{"compound": "CeNiBr6", "space_group": "P-31m", "method": "r²SCAN+U+rVV10", "hole effective mass mh* in the (001) plane [m0]": 2.0, "c-axis hole effective mass [m0]": 2.0}
{"compound": "Li2MgUS4", "space_group": "P2/m", "method": "r²SCAN", "hole effective mass along the b axis [m0]": 0.61, "effective mass of holes in the [101] direction [m0]": 13}